Computed values

r²SCAN+rVV10//rev-vdW-DF2 predicts that the reaction HfBr4(g) + 2 Si2H6(g) → HfSi2(s) + 2 SiBr2(g) + 6 H2(g) (remark: this method missed its lab check, putting depositions too far uphill) has a reaction energy without zero-point or thermal corrections of 3.60 eV, a ΔG<sub>rxn</sub> (200 °C, each gas at 1 bar) of 0.64 eV, a ΔG<sub>rxn</sub> (300 °C, each gas at 1 bar) of 0.09 eV and a ΔG<sub>rxn</sub> (400 °C, each gas at 1 bar) of -0.47 eV. transition-state theory on ωB97M-V//r²SCAN+rVV10 with a CCSD(T) cluster correction gives the ligand transfer O* + POCl3 → O-POCl2* + Cl*, which hands Cl to a top Si atom (originally bonded to 4 O) on amorphous SiO<sub>2</sub> with 1.4 free OH per nm² (1.45 nm² cell) (remark: not checked against measurements; a lower path may exist; one patch of a glass that a learned potential made; the site is in a strained three-membered ring; the surface is metastable, as it has a lower form) a log10 of the gas-surface reaction rate per open site in s⁻¹ at 1 Torr and 150 °C, gas phase as the initial state of -20.6, a log10 of the gas-surface reaction rate per open site in s⁻¹ at 1 Torr and 250 °C, gas phase as the initial state of -16.6, a log10 of the gas-surface reaction rate per open site in s⁻¹ at 1 Torr and 350 °C, gas phase as the initial state of -13.9, a log10 of the first-order rate constant in s⁻¹ for reaction of the adsorbed reactant at 150 °C of -18.5, a log10 of the first-order rate constant in s⁻¹ for reaction of the adsorbed reactant at 250 °C of -12.7 and a log10 of the first-order rate constant in s⁻¹ for reaction of the adsorbed reactant at 350 °C of -8.7. PBE0-D3(BJ)/SMD//B3LYP-D4 predicts that aqueous-phase acidic hydrolysis of the silicon–nitrogen bond by H<sub>3</sub>O⁺ in silicon nitride modeled as the Si(NH<sub>2</sub>)<sub>3</sub>-NH<sub>2</sub> cluster (no further explicit waters, etchant at 1 mol/L, associative path) (remark: this method missed its lab check; with so few waters the separated reactants lie too high, so the etchant seems too reactive) has a reactant-complex free energy at 25 °C, referenced to the free reactants of -105.2 kJ mol⁻¹, a relative Gibbs energy of TS1 (Si-O bond forming and H transfer, 25 °C, separated reactants taken as zero) of -45.9 kJ mol⁻¹, a Gibbs free energy of the intermediate (adduct) relative to the separated reactants at 25 °C of -165.0 kJ mol⁻¹, a ΔG(isolated reactants → transition state 2) for cleavage of the Si–N bond at 25 °C of -126.8 kJ mol⁻¹ and a G<sub>rel</sub> of the product complex (25 °C, reference: infinitely separated reactants) of -156.7 kJ mol⁻¹. rev-vdW-DF2 gives the band of the bend of SiH bonded to three Si (2 modes per cell) at the reacting site after the step GeH4(g) → GeH3* + H* (at neighbouring atoms of two dimers in one row (bare Si and bare Ge)) on clean Si(001)-2×1 (2.4 nm² cell) (remark: not checked against measurements; the product may have lower forms) an infrared intensity per cell for polarization perpendicular to the surface of 0.1 km/mol. G₀W₀@r²SCAN + r²SCAN relaxation energies predicts that a platinum dopant on a lanthanum site in A-type lanthanum oxide (remark: spin-orbit coupling matters here, and is left out; less sure for a partly filled d or f shell; r2SCAN misplaces the host's 4f levels; the host's gap may be too narrow; not converged with the cell's size; not checked against measurements) has a (2+/+) level relative to the valence band maximum of 0.81 eV, a (+/-) level relative to the valence band maximum of 1.79 eV and a (-/3-) level relative to the valence band maximum of 3.47 eV. optB88-vdW on rev-vdW-DF2 geometries predicts that an ordered monolayer of the alcohol C12H26O (R-OH → RO* + H*, R = dodecyl, H* on a surface anion) on pristine RuO<sub>2</sub>(110) (remark: this kind of calculation missed its lab check; r2SCAN+rVV10's magnetism here may be an artefact; at one density or more, protons moved, so the layer isn't quite the equation's product; at one density or more, without spin, though the layer may be magnetic) has a surface density that minimises the energy per adsorbed molecule (2.55, 3.4 and 5.1 compared) of 2.55 molecules/nm². HSE06 ΔSCF on r²SCAN geometries gives N on O's site next to Sc on Hf's site in HfZrO4 [Pc] (polar orthorhombic phase, Hf and Zr in alternate (001) planes, charge 0, on the O site with 2 Hf at 2.04 to 2.13 Å and 1 Zr at 2.17 Å, atom: O with 1 N at 1.52 Å, 1 Sc at 2.02 Å and 1 Zr at 2.13 Å, 1.5 Å from the defect) (remark: such values missed their lab check) a ΔE<sub>B</sub>(O 1s) relative to the same site in the perfect lattice of 1.47 eV and a ΔE<sub>B</sub>(O 1s) relative to the perfect-crystal O site average of 1.23 eV. PBEsol at r²SCAN's lattice predicts that the nitrogen self-interstitial in aluminum nitride (AlN) (charge 0, Cs symmetry) has a N–N bond length at the defect of 1.376 Å. rev-vdW-DF2 gives an ordered monolayer of the thiol C12H23F3S (R-SH → RS* + ½ H2, R = 12,12,12-trifluorododecyl) on Ni(111) (clean surface) (3.21 molecules per nm², 1 per cell) (remark: not checked against measurements; uncertain by about 0.2 μB) an adsorption-induced change in the spin magnetic moment of the ferromagnetic slab of -0.7 μB per molecule. PBEsol + non-self-consistent spin-orbit coupling on rescaled r²SCAN geometries predicts that a free-standing (100) slab, 0.8 nm thick, of purple plague (AuAl<sub>2</sub>) [Fm-3m] (5 atomic layers, both faces Al-terminated, 300 K, current along [011]) (remark: not checked against measurements) has a ballistic Landauer conductance per width of 7.56 G₀/nm, an area-specific ballistic conductance G<sub>bal</sub>/A of 0.732 ×10¹⁵ S/m², a specific ballistic conductance (G/A) divided by its bulk value of 1.10 and a bulk-normalized conductivity (CRTA, same τ as bulk) of 0.721. r²SCAN+rVV10 predicts that a C atom (bonded to 3 H and Al; one of 2 alike) of intact adsorbed AlMe2Cl on bare Ge(100), with buckled dimers (p(2×2)) (coverage 0.78 per nm²) (remark: at best metastable, as a reacted form is lower) has a C-H bond distance of 1.09 Å, a C-Al bond distance of 1.95 Å and a height along the surface normal, measured from the adsorbate-free slab's topmost heavy atom of 3.5 Å. r²SCAN ΔSCF on r²SCAN+rVV10 geometries predicts that a surface Cu atom (bonded to 8 Cu, and to 2 C of the adsorbate; 0.1 Å above the adsorbate-free surface's top heavy atom) beside intact adsorbed acetylacetone (enol) on bare Cu(100) (coverage 0.99 per nm²) (remark: its lab check passed, but had no case like this) has an E<sub>B</sub>(Cu 2p3/2) (E<sub>F</sub> = 0, calibrated to one experimental line) of 932.69 eV, a binding energy offset of the copper 2p3/2 photoemission peak from the substrate's own peak of -0.11 eV, a Cu 2p3/2 XPS shift due to initial-state effects, measured from the substrate's own peak of -0.23 eV and a final-state contribution to the Cu 2p3/2 core-level shift relative to the substrate peak of 0.12 eV. r²SCAN+rVV10 gives a NaCl-type MgO–BeO superlattice with (111) orientation (4 and 2 cation planes in turn, stress-free, space group P21/m, pseudocubic axes a ≤ b ≤ c) (remark: not checked against measurements) a unit cell parameter a of 3.975 Å, a b-axis length of 3.975 Å, a lattice constant c of 4.418 Å, a cell volume divided by the number of formula units of 17.44 Å³ and a maximum deviation of the cell angles from 90° of 2.3 °. PBEsol predicts that the palladium–vacancy pair (Pd<sub>Co</sub>–V<sub>Co</sub>) in α-cobalt (in the lowest form on its migration path) has a local magnetic moment on the solute atom of 0.3 μ_B and a defect-induced magnetic moment change ΔM of -2.1 μ_B. r2SCAN predicts that P trapped at a vacancy of Rh in RhSi [Pnma] (P next to 5 Rh and 3 Si, one Si atom moved from its own site to a site of Rh, including the vacancy's formation, P taken from P2 gas, removed Rh referred to the pure element) (remark: not checked against measurements) has a dissolution energy neglecting zero-point vibrations of 2.16 eV and a zero-point-corrected energy of solution ΔE<sub>sol</sub> of 2.20 eV. rev-vdW-DF2//r²SCAN+rVV10 predicts that N<sub>2</sub> on 1 ML H-capped 4H-SiC(0001) (one H atop each top Si) (coverage 1.02 per nm², intact) (remark: not checked against measurements) has an E<sub>ad</sub> (negative values indicate attraction to the surface) of -0.07 eV. HSE06-D3(BJ)//r²SCAN+rVV10 gives the reaction SiH3* → SiH2* + H* (decomposition of an adsorbed fragment; the group's H moves to a surface C atom that is two bonds from its site) at two neighbouring top atoms (C-SiH3 and bare C) on otherwise hydrogen-terminated diamond (111) (0.88 nm² cell) (remark: its k-points omit Γ, so the gap may be too wide) a calculated gap between the highest occupied and lowest unoccupied levels of the unreacted thin slab (surface states included) of 2.97 eV, a pre-reaction HOMO level of the slab relative to E<sub>vac</sub> of -4.69 eV, a lowest unoccupied orbital energy of the unreacted slab on the vacuum scale of -1.72 eV, a calculated E<sub>gap</sub> (thin slab, incl. surface states, TS) of 2.11 eV and a calculated HOMO–LUMO gap of the thin slab with adsorbed reaction products (including surface states) of 2.32 eV. r2SCAN gives nickel trialuminide (NiAl<sub>3</sub>) [Pnma] (cementite-type structure, axes c < a < b, in tension along [010], other stresses relaxed) a lowest q = 0 optical-mode frequency at 7.5% tensile strain, with imaginary frequencies reported as negative of 3.32 THz and a lowest q = 0 optical-mode frequency at 10% tensile strain, with imaginary frequencies reported as negative of 3.10 THz. LAK on r²SCAN geometries gives an In atom (bonded to 4 O and 1 H; to 5 O without the defect; 2.12 Å from the defect) at an O vacancy holding one H (charge +1; as H on metal; the missing O was bonded to 2 In and 1 Ga; nearest metals Ga at 1.7 Å, In at 2.2 Å, In at 2.3 Å, Ga at 3.0 Å and Zn at 3.1 Å) in amorphous InGaZnO4 of low density (4.75 g/cm³) (remark: such values missed their lab check, which had only other elements; a learned potential made the glass) a QCC C_Q for In-115 of 228 MHz. DD-PBE0 on HSE06 geometries predicts that a carbon–gallium defect pair (C<sub>Al</sub>–Ga<sub>Al</sub>) in α-alumina [R-3c] (charge 0, spin 1/2, about C1 symmetry, nucleus: O with 1 C at 1.38 Å, 2 Al at 1.95 to 2.15 Å and 1 Ga at 2.23 Å, 1.38 Å from the atom with the most spin) (remark: this charge is never the stable one) has a ¹⁷O isotropic hyperfine coupling constant of -15.1 MHz, a ¹⁷O anisotropic hfi parameter (A∥ − a)/2 of -13.7 MHz, a nuclear quadrupole coupling constant of ¹⁷O of -9.15 MHz and a site spin magnetisation (Voronoi-cell integration) of 0.067 electrons. PBEsol on r²SCAN geometries predicts that chromium diffusion by exchange with a vacancy in zirconium carbide (ZrC) [Fm-3m] (on Zr's site, paired with a vacancy of Zr) (remark: the same calculation in r2SCAN missed its lab check; a lower path may be missing) has a Q at fixed vacancy concentration of 3.60 eV. G0W0@ωB97X-D3(BJ)//ωB97X-D3(BJ) predicts that gaseous SnCl(NMe2) (name: chloro(dimethylamido)tin) has a binding energy of occupied level 1, counted from the highest, with levels of like energy grouped of 8.8 eV. r²SCAN+rVV10 gives the band of the wag of CH2 bonded to two C (mixed with the bend of CH bonded to two C and Ru; the higher in wavenumber of 2 such; one mode per cell) at the reacting site after the step Ru(chd)(CO)3 → Ru(chd)(CO)2* + CO (chd = 1,3-cyclohexadiene) on β-Si<sub>3</sub>N<sub>4</sub>(0001) surface terminated with 6.0 NH<sub>2</sub> and 6.0 NH per nm² (1.5 nm² cell) (remark: not checked against measurements; the product may have lower forms) an infrared intensity per cell for polarization perpendicular to the surface of 0.0 km/mol. r²SCAN on HSE06 geometries gives a nitrogen–nitrogen defect pair (N<sub>O</sub>–N<sub>O</sub>) in magnesium oxide (MgO) (charge +3, spin 1/2, about C2v symmetry, nucleus: O with 6 Mg at 2.07 to 2.15 Å, 2.87 Å from the atom with the most spin, mean of 4 alike) a nuclear quadrupole coupling constant of ¹⁷O of 0.50 MHz and a site spin magnetisation (Voronoi-cell integration) of 0.007 electrons.